Computed values

cubic Hf$_{2}$Fe$_{21}$C$_{6}$ (Fm$\bar{3}$m) | GGA-PBE | energy of formation: 0.0 eV per atom
SrPbCl4 (P4/nmm) | PBEsol+D3(BJ) (remark: doubtful: it includes the strain energy of another functional's geometry) | energy of formation: -1.8 eV per atom
Ag2BaMgP2O8 (P-3m1) | GGA-PBEsol | energy of formation: -2.2 eV per atom
NaPtGe3 (I4mm) | PET-OMat-S (machine-learned potential) | energy of formation: -0.3 eV per atom
Cu3TaSe4 (P-43m) | GGA-PBEsol | energy of formation: -0.5 eV per atom
monoclinic HfTiSn$_{2}$S$_{8}$ (C2/m) | r²SCAN | energy of formation: -1.0 eV per atom
monoclinic Ag$_{2}$Bi$_{2}$S$_{3}$Te$_{3}$ (Cm) | r²SCAN (remark: doubtful: it includes the strain energy of another functional's geometry) | energy of formation: 0.0 eV per atom
monoclinic In$_{5}$Ga$_{3}$P$_{3}$Sb$_{5}$ (Pm) | WC (remark: doubtful: it includes the strain energy of another functional's geometry) | energy of formation: -0.1 eV per atom
hexagonal RuCo$_{3}$ (P$\bar{6}$m2) | GGA-PBE | energy of formation: 0.1 eV per atom
cubic Hg$_{4}$Te$_{3}$Se (P$\bar{4}$3m) | DFT-LDA | energy of formation: -0.1 eV per atom
Na2HgGeO4 (Pmm2) | SCAN (remark: doubtful: it includes the strain energy of another functional's geometry) | energy of formation: -1.3 eV per atom
trigonal NiZnGa$_{2}$ (P$\bar{3}$m1) | optB86b-vdW | energy of formation: -0.2 eV per atom
NaLaZr2O6 (Imm2) | GGA-PBE (remark: doubtful: it includes the strain energy of another functional's geometry) | energy of formation: -3.2 eV per atom
holmium iron germanide (HoFe3Ge2) (P6/mmm) | GGA-PBE | energy of formation: -0.4 eV per atom
monoclinic W$_{2}$Ta$_{2}$STe$_{7}$ (Cm) | DFT-LDA (remark: doubtful: it includes the strain energy of another functional's geometry) | energy of formation: -0.3 eV per atom
rhombohedral Pt$_{3}$Pd$_{2}$Ni$_{2}$ (R3m) | MACE-MPA-0 (machine-learned potential) | energy of formation: 0.0 eV per atom
orthorhombic Na$_{5}$LiS$_{6}$ (Amm2) | DFT-LDA (remark: doubtful: it includes the strain energy of another functional's geometry) | energy of formation: -0.9 eV per atom
rhombohedral CdIn (R$\bar{3}$m) | PET-OMAD-S (machine-learned potential) | energy of formation: 0.0 eV per atom
Bi4SeS (Pc) | r²SCAN (remark: doubtful: it includes the strain energy of another functional's geometry) | energy of formation: 0.0 eV per atom
hexagonal silica (P6$_{3}$22) | GGA-PBEsol | energy of formation: -2.7 eV per atom [expt.: SiO2 (alpha, P3121): formation enthalpy = -910.94 kJ/mol (298 K)]
Ag2CaH2Cl2 (P4/mmm) | PET-MAD-S 1.6+D3(BJ) (machine-learned potential) | energy of formation: -0.5 eV per atom
Al2AsN (P-4m2) | SevenNet-l3i5 (machine-learned potential) (remark: doubtful: it relaxed to a cell whose proportions differ from the given one's by over 8%) | energy of formation: -0.6 eV per atom
monoclinic MoW$_{2}$GeSi$_{5}$ (Cm) | GGA-PBEsol | energy of formation: -0.4 eV per atom
Rb2SeBr6 (Fm-3m) | DFT-LDA (remark: doubtful: it includes the strain energy of another functional's geometry) | energy of formation: -1.2 eV per atom